First-principles data

crystal, space group, theory, remark, result, lab value
CsCaIBr2, I4/mcm, r²SCAN+rVV10, -, field gradient Vzz (Cs) -1.93 ×10²¹ V/m²; field gradient's asymmetry (Cs) 0.00; quadrupole coupling size (Cs) 0.160 MHz; highest NQR line (Cs) 0.034 MHz; field gradient Vzz (Ca) 1.45 ×10²¹ V/m²; field gradient's asymmetry (Ca) 0.00, -
CrTi₂S₆, C2/m, r²SCAN+rVV10, -, elastic constant (C11) 47.0 GPa; elastic constant (C12) 23.0 GPa; elastic constant (C13) 44.7 GPa; elastic constant (C22) 137 GPa; elastic constant (C23) 22.1 GPa; elastic constant (C33) 67.1 GPa, -
SrPtCl6, R-3m, r²SCAN+rVV10, -, computed band gap 1.80 eV, -
C₆H₅N₃O₃, P2₁/c, r²SCAN+rVV10 shifted to the HSE06 gap, -, refractive index at 589 nm (at 49° from c) 1.54; refractive index at 589 nm (at 34° from a) 1.76; refractive index at 589 nm (along b) 2.00, -
ScAuZn, P-62m, r2SCAN meta-GGA, -, energy of formation -0.68 eV per atom, -
Y8Sb4AsSe3, R-3m, r²SCAN+rVV10, -, "band centre from the Fermi level (filled shells, As 4s) -11.43 eV; electrons per atom (filled shells, As 4p) 4.0; band centre from the Fermi level (filled shells, As 4p) -3.30 eV; electrons per atom (filled shells, Se 4p) 4.7; band centre from the Fermi level (filled shells, Se 4p) -4.97 eV", -
KNaNpSe₃, P2₁/m, HSE06 hybrid DFT, -, computed least direct gap 1.81 eV, -
CoPtZn₆, Fmmm, r2SCAN meta-GGA, -, volume 13.7 Å³ per atom, -
Pb₂CmSbO₆, C2/c, r2SCAN meta-GGA, -, "electrons per atom (filled shells, O 2p) 4.9; band centre from the valence band top (filled shells, O 2p) -2.65 eV", -
Ti₂TaCu, P4/mmm, r2SCAN meta-GGA, -, resistivity times mean free path along worst axis 15.4 ×10⁻¹⁶ Ω m², -
Sr2Au6GaSi, R-3m, r2SCAN meta-GGA, "metallic, and in good metals electrons carry most of the heat", bulk over shear modulus 3.90; longitudinal sound speed 3.24 km/s; transverse sound speed 1.42 km/s; mean sound speed 1.60 km/s; Debye temperature 168 K; minimum lattice thermal conductivity 0.42 W/(m K), -
FePd₉Te₂, P4/mmm, r2SCAN meta-GGA, -, volume 16.0 Å³ per atom, -
Cs₂IrO₂F₄, C2/m, r2SCAN meta-GGA, -, hole mass (at 12° from [101]) 44 m_e, -
KTl₂YCl₆, P2₁/c, r²SCAN+rVV10, -, mean electron mass 1.40 electron masses, -
RbCmSe₂, R-3m, r²SCAN+rVV10 shifted to the HSE06 gap, -, onset of direct absorption at 1 per μm 2.84 eV; computed onset above band gap 0.13 eV; onset of direct absorption at 10 per μm 3.43 eV; direct absorption at 589 nm 0.00 per μm; efficiency of an ideal solar cell 0.5 μm thick by direct absorption 6.1 %, -
MnSnWO6, P-31c, r²SCAN+U, -, mean electron mass 0.87 electron masses, -
ScNi₅Zn₇, Imm2, r2SCAN meta-GGA, -, mean Bader charge (Sc) 1.62 e; mean Bader charge (Ni) -0.40 e; mean Bader charge (Zn) 0.06 e, -
BaMnPoO₆, P312, HSE06 hybrid DFT, -, computed least direct gap 3.10 eV; computed band gap with spin-orbit coupling 3.05 eV, -
YTa(PO₄)₂(SO₄), Cc, r2SCAN meta-GGA, -, electron density of states mass 6.0 m_e; effective density of conduction states at 300 K 3.7e+20 per cm³; distance to the next conduction band 0.12 eV; hole mass 5.0 m_e; hole density of states mass 5.8 m_e; effective density of valence states at 300 K 3.5e+20 per cm³, -
Rb3YNb2O8, P-3m1, r2SCAN meta-GGA, -, distance to the next valence band 0.00 eV, -
TaFeCoPt, Pmmm, r2SCAN meta-GGA, -, plasma frequency 4.01 eV; rms Fermi velocity 5.40 ×10⁵ m/s; resistivity times mean free path 17.8 ×10⁻¹⁶ Ω m²; lowest plasma frequency 3.96 eV; highest plasma frequency 4.05 eV; resistivity times mean free path along best axis 16.8 ×10⁻¹⁶ Ω m², -
CePtAl2, Cmcm, r2SCAN meta-GGA, -, largest spin moment within a sphere 1.00 μB, -
MoIrPt₂, Pmm2, r2SCAN meta-GGA, -, nearest neighbours (Ir–Pt) 2.70 Å; nearest neighbours (Mo–Pt) 2.71 Å, -
YMgNi, Pmma, r2SCAN meta-GGA, -, mean Bader basin volume (Y) 17.9 Å³; mean Bader basin volume (Mg) 11.1 Å³; mean Bader basin volume (Ni) 32.2 Å³, -
KBe2CrF8, R-3, r²SCAN + spin-orbit coupling, -, "orbital moments (spins along c, Cr) -0.026 μB; orbital moments (spins along a, Cr) -0.027 μB", -
Sc2Fe3Cu, P63/mmc, r2SCAN meta-GGA, -, mean Bader basin volume (Sc) 11.3 Å³; mean Bader basin volume (Fe) 16.4 Å³; mean Bader basin volume (Cu) 16.7 Å³, -
Y3IrSn3, C2/m, r2SCAN meta-GGA, -, energy of formation -0.86 eV per atom, -
Rb2VBr4Cl2, I4/mmm, HSE06 hybrid DFT, -, computed band gap 1.75 eV, -
pseudowollastonite-type BaGeO₃, -, r²SCAN shifted to the HSE06 gap, -, refractive index at long wavelengths 1.69; electronic permittivity 2.86; refractive index at 589 nm 1.71; birefringence at long wavelengths 0.055; birefringence at 589 nm 0.058; Abbe number 49, "BaGeO3 (hexagonal): refractive index = 1.678 (at 589 nm, least principal value)"
Sr₂Pd₄Ge₃P, P-4m2, r2SCAN meta-GGA, -, states at the Fermi level 0.41 per eV per atom, -
CaMgGa₄, P-6m2, r2SCAN meta-GGA, -, computed band gap 0.00 eV, -
YRhAs, P-62m, r2SCAN meta-GGA, -, interband ε2 (3 eV) 16; interband ε2 (5 eV) 8.6, -